Calculations on the reaction SiH2Cl* → SiH2* + Cl* (further dissociation; following SiH2Cl2 → SiH2Cl* + Cl*; the grafted Si is bonded to three Ru of the surface) on uncovered Ru(0001) surface (1.01 nm² supercell) with r2SCAN+rVV10 (remark: a ligand had already left the adsorbed group, unlike in the equation; the starting fragment isn't quite the equation's) yield a Bader charge of the reacting Ru atom at the transition state of 0.03 e, a Bader charge of the reacting Si atom at the transition state of 0.72 e and a Bader charge of the reacting Cl atom at the transition state of -0.54 e.